DFT results

r²SCAN run on ordered Ti0.5Zr0.5N (space group P-6m2, no. 187) finished: calculated E_gap = 0.00 eV
GGA-PBEsol run on Nb3B2 (space group P4/mbm) finished: volume = 12.4 Å³/atom